Task: estimate the GGA-PBE result for rock-salt MgS (001) (15.7 Å thick film).
Answer: computed direct gap Eg,dir 3.033 eV

Task: estimate the HSE06@PBE result for the (110) surface of zinc-blende AlAs (space group F-43m) (10.1 Å film).
Answer: computed direct gap Eg,dir 1.982 eV
In experiments on bulk AlAs (zincblende, F-43m), the smallest direct gap is 3.14 eV (300 K, transmission).

Task: estimate the HSE06@PBE result for the (11-20) surface of Ga3P2As (space group P3m1) (5.8 Å film).
Answer: computed direct gap Eg,dir 1.264 eV

Task: estimate the PBE+D3(BJ) result for a 2D slab of alpha-SnO (space group P4/nmm, No. 129) (4 monolayers).
Answer: computed direct gap Eg,dir 1.809 eV
When bulk SnO (P4/nmm) is measured, the smallest direct gap is 2.27 eV.

Task: estimate the GGA-PBEsol result for GeSiO₄ (001) (space group P2₁/c, No. 14) (4.7 Å thick film).
Answer: computed direct gap Eg,dir 4.262 eV

Task: estimate the HSE06@PBE result for a 2D slab of antimonselite (Sb₂Se₃) (1-layer-thick film).
Answer: computed direct gap Eg,dir 1.384 eV
As measured, bulk Sb2Se3 (orthorhombic, Pnma) has a smallest direct gap of 1.17 eV (298 K).

Task: estimate the GGA-PBEsol result for the (001) surface plane of halite (NaCl) (8.4 Å thick film).
Answer: computed direct gap Eg,dir 5.032 eV
As measured, bulk NaCl (NaCl structure, Fm-3m) has a band gap of 8.61 eV.

Task: estimate the GGA-PBEsol result for a film, in (10-10) orientation, of KSnAs (ca. 7 Å thick, outermost arsenic exchanged for phosphorus).
Answer: computed direct gap Eg,dir 0.537 eV